Calculations on monoclinic Ga₂ScInN₄ (P2/m) with r2SCAN yield a CBM effective mass of 0.26 m0.
With PBE, we obtain for monoclinic GaAlSb₂ (Cm) (ε_[100] = +3.6%, uniaxial) a CBM effective mass of 0.04 m0.
With LDA, we obtain for InAlP2 (R3m) a CBM effective mass of 0.35 m0.
With PBE, we obtain for rhombohedral ScInGa₂O₆ (R3) (-0.75% equibiaxial strain in (0001)) a CBM effective mass of 0.29 m0.
With PBEsol, we obtain for hexagonal ZnS (P6₃mc) (ε_[0001] = +0.75%, uniaxial) a CBM effective mass of 0.17 m0. As measured, unstrained ZnS (phase not stated) has an electron mass of 0.28 m_e (300 K).
Calculations on hexagonal ScAl₂N₃ (P6₃mc) with AM05 yield a CBM effective mass of 0.86 m0.
With rev-vdW-DF2, we obtain for GaB5N4P2 (Cm) a CBM effective mass of 0.89 m0.
Calculations on a freestanding sheet of Sn₃V₂O₈ (biaxial in-plane strain ε = +1.2%) with PBE yield a CBM effective mass of 1.27 m0.
With revTPSS, we obtain for rhombohedral CdMgC₂S₆ (R3̄) a CBM effective mass of 0.51 m0.
With PBE, we obtain for monoclinic Pb₂Sn₂SeSTe₂ (Pm) (+1% (001) biaxial strain, out-of-plane dimension fixed) (remark: doubtful) a CBM effective mass of 0.18 m0.
Calculations on trigonal YGa₂Al₃N₆ (P3m1) (+3% (112̄0) biaxial strain, out-of-plane dimension fixed) with GLLB-SC yield a CBM effective mass of 0.24 m0.
With PBE, we obtain for monoclinic AlGa₃O₆ (Cm) a CBM effective mass of 0.26 m0.
Calculations on orthorhombic AlTaO₄ (Cmc2₁) (ε_[001] = -1.5%, uniaxial) with LDA (remark: doubtful) yield a CBM effective mass of 2.08 m0.
Calculations on trigonal In₃GaSe₃S (P3m1) (8 GPa) with PBE+D3(BJ) yield a CBM effective mass of 0.32 m0.
Calculations on 2H-WSe₂ (P6₃/mmc) (-0.75% equibiaxial strain in (0001)) with rev-vdW-DF2 yield a CBM effective mass of 0.46 m0.
Calculations on MgSc2O4 (I4/mmm) with r2SCAN yield a CBM effective mass of 0.83 m0.
With PBEsol, we obtain for wurtzite AlN (P6₃mc) (ε_[0001] = +1%, uniaxial) a CBM effective mass of 0.29 m0.
With PBE, we obtain for AlInN2 (P4/mmm) a CBM effective mass of 0.17 m0.
With PBE, we obtain for Sr2ZnMoO6 (Fm-3m) (-2% biaxial strain in the (110) plane) a CBM effective mass of 1.56 m0.
With PBEsol, we obtain for orthorhombic As₃N₅ (Imm2) (-2.4% equibiaxial strain in (100)) a CBM effective mass of 0.22 m0.
Calculations on rhombohedral Sn₃PO₄F₃ (R3) (ε_[11̄00] = +0.8%, uniaxial) with PBE (remark: doubtful) yield a CBM effective mass of 0.85 m0.
Calculations on trigonal Al₂PAs (P3m1) with PBE yield a CBM effective mass of 0.38 m0.
With PBE+D3(BJ), we obtain for orthorhombic SnGe₃O₈ (Immm) (ε_[010] = +1.6%, uniaxial) a CBM effective mass of 0.20 m0.
With r2SCAN, we obtain for tetragonal CdP₂ (I4₁22) (shear strain of +3% between the [110] and [001] directions) a CBM effective mass of 0.31 m0.
With TPSS, we obtain for Ba2ZrSi2O8 (P4bm) a CBM effective mass of 0.49 m0.
With PBEsol, we obtain for cubic Cu₂WO₄ (Fd3̄m) a CBM effective mass of 0.44 m0.
With PBEsol, we obtain for rhombohedral SrAl₂B₂S₇ (R32) a CBM effective mass of 0.96 m0.
With PBE, we obtain for monoclinic Sn₂Sb₂O₇ (P2₁/c) a CBM effective mass of 1.47 m0.
With RPBE+D3, we obtain for rhombohedral Sb₂Te₂S (R3m) a CBM effective mass of 0.17 m0.
Calculations on rhombohedral InGaAl₃As₅ (R3m) with PBEsol+D3(BJ) yield a CBM effective mass of 0.05 m0.
Calculations on orthorhombic SiTeO₄ (Cmmm) with LDA (remark: doubtful: the gap is so narrow that the bands may be inverted) yield a CBM effective mass of 0.97 m0.
With LDA, we obtain for Li2PTaO6 (R3) a CBM effective mass of 1.35 m0.